formula	system	method	E_form [eV]
TaWMoS6	neutral S monovacancy (V_{S}) (next to 1 Mo and 2 Ta) in a sheet, 27-atom cell, chemical potentials of the pure elements	optB88-vdW	3.41